First-principles data

Ag2Zn2AlGaS6 (P1) | PBEsol | energy of formation -0.69 eV per atom
GaAl$_{3}$SbAs$_{3}$ (R3m) | PBEsol | energy of formation -0.33 eV per atom
GeSn$_{3}$O$_{8}$ (Pmmm) | r2SCAN | energy of formation -1.80 eV per atom
Y2RuTe (R-3m) | SevenNet-0 (machine-learned potential) | energy of formation -0.75 eV per atom
RuZnGaAl (F-43m) | MACE-MPA-0 (machine-learned potential) | energy of formation -0.13 eV per atom
MgCdPb2P4 (I-4) | HSE06 | energy of formation -0.07 eV per atom
Li$_{2}$Zn$_{3}$ (P-3m1) | HSE06 | energy of formation 0.06 eV per atom
Mg$_{6}$SSe$_{2}$Te$_{3}$ (Pm) | PBEsol+D3(BJ) (remark: doubtful: it includes the strain energy of another functional's geometry) | energy of formation -0.99 eV per atom
Ba2Ga3Sn (Pmm2) | rSCAN (remark: doubtful: it includes the strain energy of another functional's geometry) | energy of formation -0.62 eV per atom
TiVCo2Sb2 (P-4m2) | rSCAN (remark: doubtful: it includes the strain energy of another functional's geometry) | energy of formation -0.43 eV per atom
NbPt2 (I4/mmm) | BLYP | energy of formation -0.71 eV per atom
CaBe2P2 (P-3m1) | PET-OMat-S (machine-learned potential) | energy of formation -0.75 eV per atom
TaPtAl (I4mm) | WC | energy of formation -0.67 eV per atom
YCuSi (P4/nmm) | HSE06 | energy of formation -0.71 eV per atom
Sr$_{4}$OSe$_{3}$ (Pmmm) | r2SCAN | energy of formation -2.36 eV per atom
MgCdZn$_{4}$Se$_{2}$Te$_{4}$ (C222) | HSE06 | energy of formation -0.73 eV per atom